First-principles data

When the reaction O-H* + In(acac)3 → O-In(acac)2* + Hacac (first ligand exchange) on α-cristobalite SiO2(101) with 4.9 single silanols per nm² (1.63 nm² cell) is calculated with r2SCAN+rVV10, the E_HOMO (slab, vs. vacuum, before reaction) is -8.31 eV, the position of the initial slab's lowest empty electronic state relative to E_vac is -1.60 eV, the transition-state shift in the cell's outward dipole with respect to the surface before the reaction step is 0.95 e Å and the Hirshfeld partial charge of the reacting H at the TS is 0.09 e.
We ran r2SCAN+rVV10 on the reaction O-H* + B(NMe2)3 → O-B(NMe2)2* + HNMe2 (first ligand exchange) on α-Al₂O₃(0001) hydroxylated to 15.3 bridging OH/nm² (computational cell spanning 1.37 nm^2) and found that its E_HOMO (slab, vs. vacuum, before reaction) is -5.57 eV, its position of the initial slab's lowest empty electronic state relative to E_vac is -0.60 eV and its transition-state shift in the cell's outward dipole with respect to the surface before the reaction step is 0.14 e Å.